{"formula": "tetragonal ordered ZrIn1.5Al1.5", "sg": "P-4m2", "case": "neutral v_Al defect (next to 4 Al, 4 In and 4 Zr), 32-atom supercell", "xc": "PBE", "mean outward shift of the defect site's first shell of neighbours [Å]": -0.032, "largest shift of a host atom [Å]": 0.168}
{"formula": "alpha-quartz germanium oxide (0001) surface", "case": "11.6 Å thick film", "xc": "HSEsol", "electron affinity [eV]": 4.66}
{"formula": "Cd2TeSe", "sg": "P-4m2", "xc": "PET-OMAD-S (machine-learned potential)", "elastic Debye temperature [K]": 164.2}
{"formula": "orthorhombic InGaAl4P6", "sg": "C222", "case": "neutral v_P defect (next to 4 Al), 24-atom supercell", "xc": "PBEsol", "mean outward shift of the defect site's first shell of neighbours [Å]": -0.158, "largest shift of a host atom [Å]": 0.400}
{"formula": "rhombohedral Rh2S3 (rhodium sesquisulfide)", "sg": "R-3c", "experimental value": "Rh2S3 (orthorhombic, Pbcn): band gap = 0.8 eV (thermal gap)", "xc": "PBE", "calculated band gap [eV]": 0.44}
{"formula": "sphalerite (zinc(II) sulfide)", "xc": "LDA", "highest zone-centre vibration of the computed cell [cm⁻¹]": 336.1}
{"formula": "rhombohedral CdCoO2", "sg": "R-3m", "case": "Ga_Cd defect, 14.3% Ga-doped", "xc": "PBEsol", "density of states within about 0.4 eV of the Fermi level [states/eV per atom]": 0.638, "spin polarisation near the Fermi level [%]": -92.21, "net spin moment of the cell [μB]": 20.34, "largest spin moment on one atom [μB]": 2.406}
{"formula": "monoclinic ordered Hf0.8Zr0.2C (100) surface", "sg": "C2/m", "case": "9.4 Å thick film", "xc": "r2SCAN", "density of states within about 0.2 eV of the Fermi level [states/eV per atom]": 0.497}
{"formula": "anti-CdI2-type Ti2O", "sg": "P-3m1", "case": "(10-10) surface, 10.3 Å film", "xc": "PBE", "work function [eV]": 3.61}
{"formula": "Ta3Br4Cl4", "case": "2D sheet", "xc": "PBEsol", "remark": "doubtful: the average over energy may be far from the value at the Fermi level itself, and can even change the other way", "density of states within about 0.4 eV of the Fermi level [states/eV per atom]": 0.252}
{"formula": "open-framework elemental silicon (Si24)", "case": "P_Si defect (site 1 of 3), 1 out of 36", "xc": "PBE", "lattice constant a [Å]": 3.894, "lattice constant b [Å]": 10.65, "lattice constant c [Å]": 12.66, "mean distance from the doped site to its 4 nearest neighbours [Å]": 2.355, "change in volume per atom [%]": -0.471}
{"formula": "tetragonal AlBN2", "sg": "P-4m2", "xc": "PBE", "density [g/cm³]": 3.336, "mean distance to the nearest neighbour [Å]": 1.702, "mean distance from B to its 4 nearest neighbours [Å]": 1.653, "mean distance from Al to its 4 nearest neighbours [Å]": 1.850}
{"formula": "monoclinic MgZnCdO3", "sg": "Cm", "xc": "SevenNet-l3i5 (machine-learned potential)", "formation energy [eV/atom]": -1.68}
{"formula": "tetragonal RuCuAl4", "sg": "I422", "case": "neutral H_i defect, 24-atom supercell", "xc": "SCAN", "remark": "doubtful: the cells may differ in a second way, such as a distortion that only some of them made, so their differences needn't come from the stated change", "density of states within about 0.4 eV of the Fermi level [states/eV per atom]": 0.335}
{"formula": "tetragonal ordered Sn0.25Si0.25Ge0.5 (110) surface", "sg": "I-42d", "case": "H-capped slab of thickness 4.1 Å", "xc": "GLLB-SC", "calculated band gap [eV]": 2.89}
{"formula": "TiAl2", "sg": "Cmmm", "case": "(100) surface, 9.8 Å film", "xc": "EAM (force field)", "surface energy [J/m2]": 1.05}
{"formula": "orthorhombic ZrTiNbN3", "sg": "Imm2", "xc": "r2SCAN", "density of states within about 0.4 eV of the Fermi level [states/eV per atom]": 0.391}
{"formula": "Ni3Sn2Bi2", "sg": "C2/m", "xc": "PBEsol", "formation energy [eV/atom]": -0.14}
{"formula": "WMo2S6", "sg": "Cm", "xc": "PBE+D3(BJ)", "volume [Å³/atom]": 17.2}
{"formula": "orthorhombic PdNiGeSi (110) surface", "sg": "Pmm2", "case": "9.3 Å thick film", "xc": "PBEsol", "work function [eV]": 4.71}
{"formula": "monoclinic Hf2ZrSe4Te2", "sg": "C2/m", "xc": "PBE+D3(BJ)", "volume [Å³/atom]": 26.0}
{"formula": "orthorhombic TiPdSi2 (010) surface", "sg": "Pmc21", "case": "14.3 Å thick film", "xc": "PBEsol", "work function [eV]": 4.72}
{"formula": "CdCl2", "sg": "P-4m2", "case": "sheet, 1 layer", "xc": "r2SCAN+D3(BJ)", "formation energy [eV/atom]": -1.24}
{"formula": "tetragonal palladium(II) sulfide", "case": "Au_Pd defect (site 3 of 3), 12.5% Au-doped", "xc": "LAK", "calculated gap between filled and empty levels [eV]": 0.000}